Calculated properties

At the r2SCAN+rVV10 level, a vacuum-separated HfO2 (111) slab containing 4 cation planes and constructed from the non-centrosymmetric orthorhombic structure (space group Pca2_1) (uncapped clean surfaces, c-axis polar) (remark: not checked against measurements) shows an effective coordination number (ECN) in cation layer 1, counting from the positively polarised face of 5.6, an effective coordination number (ECN) in cation layer 2, counting from the positively polarised face of 6.7, an effective coordination number (ECN) in cation layer 3, counting from the positively polarised face of 6.7 and an effective coordination number (ECN) in cation layer 4, counting from the positively polarised face of 5.7.